SevenNet-l3i5 (machine-learned potential) gives rhombohedral ordered ScTe0.5Se0.5 (R3m) (R3m-type order, 40% pairs of dissimilar atoms) a volume per atom of 23.1 Å^3/atom. HSE12+SOC predicts that Ca2Al3Ga5 (P2) has a calculated band gap Eg of 0.00 eV. PBEsol+SOC predicts that trigonal AlVCu2O4 (P-3m1) has a DOS near EF (about ±0.2 eV) of 0.323 states/eV per atom, a maximum local spin moment of 1.601 μB and a maximum absolute m_orb over all atomic sites of 0.035 μB. DFT (PBEsol) gives tetragonal CoHgC4N4Se4 (I-4) a formation energy of 0.36 eV per atom. DFT (r2SCAN) predicts that hexagonal LuTlTe2 (P63/mmc) (fixed CsLuTe2 cell) has a bulk modulus K of 18 GPa. hybrid DFT (HSE06) gives monoclinic ordered Sn1.5SiGe0.5N4 (Cm) (under 5 GPa) an electron effective mass of 0.29 m0. DFT (r2SCAN) predicts that monoclinic Nb2Pb2O7 (C2/m) has an electron effective mass of 1.09 m0. HSE06+D3 predicts that monoclinic C8H4N2S2 (P21/c) (under 1.5 GPa) (remark: doubtful) has an electron effective mass of 5.39 m0. DFT (PBEsol) predicts that orthorhombic ordered Zr0.5Ti2.5S4 (Cmmm) (-3% uniaxial deformation along [001]) has a DOS near EF (about ±0.4 eV) of 0.672 states/eV per atom and a uniaxial stress σ (positive in tension) of -4.136 GPa. LAK predicts that tetragonal Al2Ti (I41/amd) (biaxially strained by +1.5% in the (001) plane) has a DOS near EF (about ±0.4 eV) of 0.405 states/eV per atom. DFT (r2SCAN) predicts that Li3GaN2 (Ia-3) (-3% biaxial strain in the (110) plane) (remark: without LO-TO splitting) has an ω_max(Γ) of 807 1/cm. DFT (PBEsol) gives BaCaMnO4 (I4mm) a volume per atom of 12.9 Å^3/atom. mBEEF predicts that orthorhombic gallium orthovanadate (Pnc2) has a volume per atom of 9.8 Å^3/atom. DFT (PBEsol) predicts that monoclinic Ga6Hg2CdHf3 (C2/m) (under 3 GPa) has a volume per atom of 17.3 Å^3/atom. DFT (PBEsol) gives Cr5Te6Se2 (C2/m) a mean first-shell distance ⟨R⟩ for the Cr site of 2.713 Å. MS0 gives tetragonal IrCo7 (I4/mmm) (remark: doubtful: it includes the strain energy of another functional's geometry) a formation energy of -0.15 eV per atom.